First-principles data

[r2SCAN on HSE06 geometries] B4 zinc oxide, substitutional Si impurity at the Zn site adjacent to a substitutional Cu impurity at the Zn site, charge +2, spin 1/2, about C1 symmetry, nucleus: Cu with 3 O at 1.88 to 1.89 Å, part of the defect and with the most spin (remark: transition-metal guests' couplings missed their lab check; the orbital term is left out, and may be large): axial hyperfine parameter b of copper-63 (A∥ = a_iso + 2b) = -236 MHz